r²SCAN run on Pd₂Cu₃ (P4/mmm, no. 123) finished: unscreened intraband plasma energy = 5.80 eV, plasmonic quality factor −ε1/ε2 at 633 nm = 0.56, opaque-surface solar absorptance α_sol = 33 %, visible light transmission (VLT) through a 10 nm film = 27 %, width of the hyperbolic frequency range = 0.00 eV, average interband ε₂ between 800 and 2500 nm = 32
r²SCAN run on NiB (Cmcm, no. 63) finished: unscreened intraband plasma energy = 5.11 eV, lowest principal unscreened plasma frequency = 4.35 eV, energy of the lowest plasmon mode = 23.29 eV, opaque-surface solar absorptance α_sol = 45 %, visible light transmission (VLT) through a 10 nm film = 23 %, width of the hyperbolic frequency range = 0.00 eV
r²SCAN run on TiV₂Cr (P4/mmm, no. 123) finished: unscreened intraband plasma energy = 5.04 eV, lowest principal unscreened plasma frequency = 4.44 eV, energy of the lowest plasmon mode = 9.89 eV, opaque-surface solar absorptance α_sol = 43 %, visible light transmission (VLT) through a 10 nm film = 19 %, width of the hyperbolic frequency range = 0.00 eV
r²SCAN run on SrIrCuSi2 (I-4m2) finished: unscreened intraband plasma energy = 5.07 eV, lowest principal unscreened plasma frequency = 4.85 eV, energy of the lowest plasmon mode = 15.77 eV, plasmonic quality factor −ε1/ε2 at 633 nm = 0.88, opaque-surface solar absorptance α_sol = 41 %, visible light transmission (VLT) through a 10 nm film = 55 %
r²SCAN run on Ca₄Au₃Ge (I4/mmm, no. 139) finished: unscreened intraband plasma energy = 4.12 eV, lowest principal unscreened plasma frequency = 2.61 eV, energy of the lowest plasmon mode = 11.66 eV, plasmonic quality factor −ε1/ε2 at 633 nm = 1.6, opaque-surface solar absorptance α_sol = 32 %, visible light transmission (VLT) through a 10 nm film = 50 %
r2SCAN+rVV10 run on Ba₄TeSeI₂ (P2/m, no. 10) finished: unscreened intraband plasma energy = 3.15 eV, lowest principal unscreened plasma frequency = 3.08 eV, energy of the lowest plasmon mode = 1.77 eV, width of the transparency window above the plasmon = 1.84 eV, opaque-surface solar absorptance α_sol = 59 %, visible light transmission (VLT) through a 10 nm film = 93 %
r²SCAN run on SrNi₅Sb₂ (Immm, no. 71) finished: unscreened intraband plasma energy = 3.28 eV, lowest principal unscreened plasma frequency = 2.90 eV, energy of the lowest plasmon mode = 14.40 eV, plasmonic quality factor −ε1/ε2 at 633 nm = 0.50, opaque-surface solar absorptance α_sol = 41 %, visible light transmission (VLT) through a 10 nm film = 41 %
r²SCAN run on Ti₂MoSi₂ (P4/mbm, no. 127) finished: unscreened intraband plasma energy = 2.67 eV, energy of the lowest plasmon mode = 19.85 eV, opaque-surface solar absorptance α_sol = 44 %, visible light transmission (VLT) through a 10 nm film = 20 %, width of the hyperbolic frequency range = 0.00 eV, average interband ε₂ between 800 and 2500 nm = 41
r²SCAN run on ScRu₂In (Fm3̄m, no. 225) finished: unscreened intraband plasma energy = 4.99 eV, energy of the lowest plasmon mode = 8.62 eV, opaque-surface solar absorptance α_sol = 41 %, visible light transmission (VLT) through a 10 nm film = 39 %, average interband ε₂ between 800 and 2500 nm = 36
r²SCAN run on MoRu₄Al₃ (P4/mmm, no. 123) finished: unscreened intraband plasma energy = 4.14 eV, lowest principal unscreened plasma frequency = 3.58 eV, energy of the lowest plasmon mode = 23.55 eV, opaque-surface solar absorptance α_sol = 47 %, visible light transmission (VLT) through a 10 nm film = 15 %, width of the hyperbolic frequency range = 0.00 eV
r²SCAN run on Ag₄Zn (Immm, no. 71) finished: unscreened intraband plasma energy = 9.03 eV, lowest principal unscreened plasma frequency = 8.70 eV, plasmonic quality factor −ε1/ε2 at 633 nm = 4.6, opaque-surface solar absorptance α_sol = 12 %, visible light transmission (VLT) through a 10 nm film = 46 %, width of the hyperbolic frequency range = 0.00 eV
r²SCAN run on Mg₈PtGa₂ (C2/m, no. 12) finished: unscreened intraband plasma energy = 5.02 eV, lowest principal unscreened plasma frequency = 4.49 eV, energy of the lowest plasmon mode = 12.50 eV, plasmonic quality factor −ε1/ε2 at 633 nm = 0.48, opaque-surface solar absorptance α_sol = 29 %, visible light transmission (VLT) through a 10 nm film = 14 %